Calculated properties

rhombohedral GaNiBi2O6 (R3) by r2SCAN+U → rms displacement of O along c at 298 K 0.087 Å, u_rms,⊥c(O, 298 K) 0.083 Å
double perovskite RuNiY2O6 by r2SCAN+U → RMS atomic displacement (Y, a axis, 298 K) 0.071 Å, r.m.s. amplitude of vibration of yttrium parallel to the b axis at 298 K 0.062 Å, rms displacement of Y along c at 298 K 0.071 Å, RMS atomic displacement (Ni, a axis, 298 K) 0.066 Å, r.m.s. amplitude of vibration of nickel parallel to the b axis at 298 K 0.065 Å, rms displacement of Ni along c at 298 K 0.062 Å
BaBiO2I (Cmcm) by r²SCAN → RMS atomic displacement (O, a axis, 298 K) 0.098 Å, r.m.s. amplitude of vibration of oxygen parallel to the b axis at 298 K 0.133 Å, rms displacement of O along c at 298 K 0.096 Å, RMS atomic displacement (I, a axis, 298 K) 0.133 Å, r.m.s. amplitude of vibration of iodine parallel to the b axis at 298 K 0.142 Å, rms displacement of I along c at 298 K 0.120 Å
Rb3FeS3 (P21/c) by r2SCAN+rVV10 → RMS atomic displacement (Rb, a axis, 298 K) 0.170 Å, r.m.s. amplitude of vibration of rubidium parallel to the b axis at 298 K 0.188 Å, rms displacement of Rb along c at 298 K 0.172 Å, RMS atomic displacement (Fe, a axis, 298 K) 0.125 Å, r.m.s. amplitude of vibration of iron parallel to the b axis at 298 K 0.125 Å, rms displacement of Fe along c at 298 K 0.127 Å
orthorhombic KGaSe2O6 (Pnma) by r²SCAN → RMS atomic displacement (K, a axis, 298 K) 0.124 Å, r.m.s. amplitude of vibration of potassium parallel to the b axis at 298 K 0.135 Å, rms displacement of K along c at 298 K 0.135 Å, RMS atomic displacement (Ga, a axis, 298 K) 0.082 Å, r.m.s. amplitude of vibration of gallium parallel to the b axis at 298 K 0.072 Å, rms displacement of Ga along c at 298 K 0.090 Å
orthorhombic AlBa4SbO8 (Cmmm) by r²SCAN → RMS atomic displacement (Sb, a axis, 298 K) 0.057 Å, r.m.s. amplitude of vibration of antimony parallel to the b axis at 298 K 0.059 Å, rms displacement of Sb along c at 298 K 0.057 Å, RMS atomic displacement (O, a axis, 298 K) 0.086 Å, r.m.s. amplitude of vibration of oxygen parallel to the b axis at 298 K 0.083 Å, rms displacement of O along c at 298 K 0.086 Å
Tb3CuSnS7 (P63) by r²SCAN → rms displacement of S along c at 298 K 0.102 Å, u_rms,⊥c(S, 298 K) 0.093 Å
monoclinic NbEuBa2O6 (C2/c) by r²SCAN → RMS atomic displacement (Nb, a axis, 298 K) 0.061 Å, r.m.s. amplitude of vibration of niobium parallel to the b axis at 298 K 0.063 Å, rms displacement of Nb along c at 298 K 0.061 Å, RMS atomic displacement (O, a axis, 298 K) 0.111 Å, r.m.s. amplitude of vibration of oxygen parallel to the b axis at 298 K 0.123 Å, rms displacement of O along c at 298 K 0.111 Å
monoclinic Au2LaO4 (C2/c) by r²SCAN → RMS atomic displacement (O, a axis, 298 K) 0.091 Å, r.m.s. amplitude of vibration of oxygen parallel to the b axis at 298 K 0.082 Å, rms displacement of O along c at 298 K 0.089 Å
triclinic NbS2Br2 (P-1) by r2SCAN+rVV10 → RMS atomic displacement (Nb, a axis, 298 K) 0.080 Å, r.m.s. amplitude of vibration of niobium parallel to the b axis at 298 K 0.081 Å, rms displacement of Nb along c at 298 K 0.102 Å, RMS atomic displacement (S, a axis, 298 K) 0.106 Å, r.m.s. amplitude of vibration of sulfur parallel to the b axis at 298 K 0.107 Å, rms displacement of S along c at 298 K 0.121 Å
orthorhombic YOF (Pnma) by r²SCAN → RMS atomic displacement (F, a axis, 298 K) 0.092 Å, r.m.s. amplitude of vibration of fluorine parallel to the b axis at 298 K 0.099 Å, rms displacement of F along c at 298 K 0.130 Å
ScTaO4 (Pnc2) by r²SCAN → RMS atomic displacement (Sc, a axis, 298 K) 0.064 Å, r.m.s. amplitude of vibration of scandium parallel to the b axis at 298 K 0.067 Å, rms displacement of Sc along c at 298 K 0.068 Å, RMS atomic displacement (Ta, a axis, 298 K) 0.055 Å, r.m.s. amplitude of vibration of tantalum parallel to the b axis at 298 K 0.055 Å, rms displacement of Ta along c at 298 K 0.058 Å
Bi3FeO7 (P21) by r2SCAN+U → RMS atomic displacement (O, a axis, 298 K) 0.102 Å, r.m.s. amplitude of vibration of oxygen parallel to the b axis at 298 K 0.099 Å, rms displacement of O along c at 298 K 0.098 Å
Zn2SnSiAs4 (I-4) by r²SCAN → rms displacement of Zn along c at 298 K 0.107 Å, u_rms,⊥c(Zn, 298 K) 0.107 Å, rms displacement of Sn along c at 298 K 0.090 Å, u_rms,⊥c(Sn, 298 K) 0.092 Å, rms displacement of Si along c at 298 K 0.085 Å, u_rms,⊥c(Si, 298 K) 0.088 Å
Mn3Al2Si3 (P-1) by r²SCAN → RMS atomic displacement (Si, a axis, 298 K) 0.074 Å, r.m.s. amplitude of vibration of silicon parallel to the b axis at 298 K 0.078 Å, rms displacement of Si along c at 298 K 0.076 Å
orthorhombic InBiTe (Pnma) by r2SCAN+rVV10 → RMS atomic displacement (Bi, a axis, 298 K) 0.129 Å, r.m.s. amplitude of vibration of bismuth parallel to the b axis at 298 K 0.124 Å, rms displacement of Bi along c at 298 K 0.138 Å, RMS atomic displacement (In, a axis, 298 K) 0.123 Å, r.m.s. amplitude of vibration of indium parallel to the b axis at 298 K 0.127 Å, rms displacement of In along c at 298 K 0.151 Å
SrMo2O4(AsO4)2 (P21/c) by r²SCAN → RMS atomic displacement (As, a axis, 298 K) 0.066 Å, r.m.s. amplitude of vibration of arsenic parallel to the b axis at 298 K 0.089 Å, rms displacement of As along c at 298 K 0.081 Å, RMS atomic displacement (O, a axis, 298 K) 0.106 Å, r.m.s. amplitude of vibration of oxygen parallel to the b axis at 298 K 0.106 Å, rms displacement of O along c at 298 K 0.109 Å
rhombohedral Ga2Se3O12 (R-3) by r²SCAN → rms displacement of Ga along c at 298 K 0.081 Å, u_rms,⊥c(Ga, 298 K) 0.079 Å, rms displacement of Se along c at 298 K 0.081 Å, u_rms,⊥c(Se, 298 K) 0.074 Å, rms displacement of O along c at 298 K 0.119 Å, u_rms,⊥c(O, 298 K) 0.110 Å
SrFeTeO6 (C2) by r2SCAN+U → RMS atomic displacement (Te, a axis, 298 K) 0.066 Å, r.m.s. amplitude of vibration of tellurium parallel to the b axis at 298 K 0.066 Å, rms displacement of Te along c at 298 K 0.082 Å, RMS atomic displacement (O, a axis, 298 K) 0.091 Å, r.m.s. amplitude of vibration of oxygen parallel to the b axis at 298 K 0.093 Å, rms displacement of O along c at 298 K 0.099 Å
tetragonal Zn2YLaAs2O2 (P4mm) by r²SCAN → rms displacement of As along c at 298 K 0.092 Å, u_rms,⊥c(As, 298 K) 0.094 Å, rms displacement of O along c at 298 K 0.095 Å, u_rms,⊥c(O, 298 K) 0.078 Å
monoclinic V2CoS6 (C2/m) by r2SCAN+rVV10 → RMS atomic displacement (Co, a axis, 298 K) 0.099 Å, r.m.s. amplitude of vibration of cobalt parallel to the b axis at 298 K 0.122 Å, rms displacement of Co along c at 298 K 0.084 Å, RMS atomic displacement (V, a axis, 298 K) 0.094 Å, r.m.s. amplitude of vibration of vanadium parallel to the b axis at 298 K 0.075 Å, rms displacement of V along c at 298 K 0.076 Å
orthorhombic ordered Sc0.5Al0.5N (Pmc2_1) by r²SCAN → RMS atomic displacement (N, a axis, 298 K) 0.069 Å, r.m.s. amplitude of vibration of nitrogen parallel to the b axis at 298 K 0.067 Å, rms displacement of N along c at 298 K 0.076 Å
triclinic MgCuP2O7 (P-1) by r²SCAN → RMS atomic displacement (P, a axis, 298 K) 0.066 Å, r.m.s. amplitude of vibration of phosphorus parallel to the b axis at 298 K 0.060 Å, rms displacement of P along c at 298 K 0.067 Å, RMS atomic displacement (O, a axis, 298 K) 0.087 Å, r.m.s. amplitude of vibration of oxygen parallel to the b axis at 298 K 0.084 Å, rms displacement of O along c at 298 K 0.094 Å
orthorhombic ZrMnCuS4 (Imma) by r²SCAN → RMS atomic displacement (Cu, a axis, 298 K) 0.111 Å, r.m.s. amplitude of vibration of copper parallel to the b axis at 298 K 0.110 Å, rms displacement of Cu along c at 298 K 0.116 Å, RMS atomic displacement (Mn, a axis, 298 K) 0.100 Å, r.m.s. amplitude of vibration of manganese parallel to the b axis at 298 K 0.092 Å, rms displacement of Mn along c at 298 K 0.094 Å
monoclinic Mg3SeS2 (Cc) by r²SCAN → RMS atomic displacement (S, a axis, 298 K) 0.106 Å, r.m.s. amplitude of vibration of sulfur parallel to the b axis at 298 K 0.106 Å, rms displacement of S along c at 298 K 0.109 Å
rhombohedral Ba7GaB6O18 (R-3) by r²SCAN → rms displacement of Ba along c at 298 K 0.101 Å, u_rms,⊥c(Ba, 298 K) 0.104 Å, rms displacement of Ga along c at 298 K 0.081 Å, u_rms,⊥c(Ga, 298 K) 0.084 Å, rms displacement of B along c at 298 K 0.087 Å, u_rms,⊥c(B, 298 K) 0.093 Å
trigonal ordered Ba0.5Sr0.5AgAs (P-3m1) by r2SCAN+rVV10 → rms displacement of Ba along c at 298 K 0.095 Å, u_rms,⊥c(Ba, 298 K) 0.100 Å, rms displacement of Sr along c at 298 K 0.094 Å, u_rms,⊥c(Sr, 298 K) 0.103 Å, rms displacement of Ag along c at 298 K 0.124 Å, u_rms,⊥c(Ag, 298 K) 0.100 Å
LiZn(SO4)F (Pnma) by r²SCAN → RMS atomic displacement (F, a axis, 298 K) 0.086 Å, r.m.s. amplitude of vibration of fluorine parallel to the b axis at 298 K 0.108 Å, rms displacement of F along c at 298 K 0.109 Å
Zn2NI (Pnma) by r²SCAN → RMS atomic displacement (I, a axis, 298 K) 0.114 Å, r.m.s. amplitude of vibration of iodine parallel to the b axis at 298 K 0.131 Å, rms displacement of I along c at 298 K 0.125 Å
Ba3InS4Cl (I4/mcm) by r2SCAN+rVV10 → rms displacement of Ba along c at 298 K 0.124 Å, u_rms,⊥c(Ba, 298 K) 0.109 Å, rms displacement of In along c at 298 K 0.081 Å, u_rms,⊥c(In, 298 K) 0.103 Å, rms displacement of S along c at 298 K 0.104 Å, u_rms,⊥c(S, 298 K) 0.128 Å
tetragonal FeSr2O3Cl (P4/nmm) by r2SCAN+U → rms displacement of Sr along c at 298 K 0.082 Å, u_rms,⊥c(Sr, 298 K) 0.083 Å, rms displacement of Fe along c at 298 K 0.076 Å, u_rms,⊥c(Fe, 298 K) 0.064 Å, rms displacement of O along c at 298 K 0.094 Å, u_rms,⊥c(O, 298 K) 0.091 Å
tetragonal ZnBeSi2As4 (I-4) by r²SCAN → rms displacement of As along c at 298 K 0.079 Å, u_rms,⊥c(As, 298 K) 0.079 Å